r²SCAN run on diamond cubic silicon [Fd-3m], germanium–vacancy pair (GeSi–VSi), total spin moment of 1 μB in the +1 charge state and 0 μB in the 0 charge state (remark: the spin is unsure; a lower electronic state was found; other motions may carry the capture; from an extrapolated curve; such barriers missed their lab check, and real ones can be far lower) finished: nonradiative electron capture barrier in the Marcus approximation, charge state +1 before capture = 0.19 eV
HSE run on monoclinic HfO2 [P21/c], Ba on Hf's site, net spin 1 μB at charge -1 and 0 μB at charge -2 (remark: one charge is never the lowest (negative U); the host also self-traps holes; such barriers missed their lab check, and real ones can be far lower) finished: Marcus barrier for hole capture in charge state -2 = 0.00 eV